Within rev-vdW-DF2, monoclinic Ge3 Se4 Sn1 (Pm, #6) ((001) biaxial strain, ε = -0.75%) is found to have a me* of 0.22 mₑ. Within GLLB-SC, orthorhombic perovskite barium metatitanate ((010) biaxial strain, ε = +0.75%) is found to have a me* of 0.91 mₑ. In the lab, BaTiO3 (P4mm) shows an electron mass of 6.5 m_e (n-type). orthorhombic Ge1 Se2 Sn1 (Pmc21, #26) (uniaxial strain ε = -2% along [100]) was studied in LDA, where its me* equals 0.25 mₑ. Within GLLB-SC, hexagonal Mo1 Se1 Te1 (P-6m2, #187) is found to have a me* of 0.68 mₑ.